Simulation summary

Task: estimate the DD-r2SCANH result for Zn3NCl2I (Pm).
Answer: calculated E_g 3.35 eV

Q: What does DFT (PBEsol) give for Mg2BN2I (C2/c)?
A: The V/N is 16.2 A^3/atom.